First-principles data

rhombohedral lithium bismuthate (#167), N_O, 16.7% N by HSE06@PBE -> computed widest DOS gap near the Fermi level E_F 1.558 eV, computed electronic gap between occupied and empty levels 1.002 eV, net spin magnetisation per cell 1 μB, maximum site-projected spin moment 0.339 μB [measured: undoped LiBiO3 (Pccn): optical gap 1.7 eV (diffuse reflectance)]
rhombohedral B2AsSb (11-20) surface (#160), 8.9 Å film by RPBE -> electron affinity χ 4.26 eV